Computed values

## Co2AsBr in P3m1, at 4 GPa
rVV10 results
electronic density of states at the Fermi level N(EF): 0.555 states/eV per atom
average electron speed at the Fermi level: 2.420 10⁵ m/s
spin polarization ratio near the Fermi energy: -12.81 %
largest single-site spin moment (m_max): 1.534 μ_B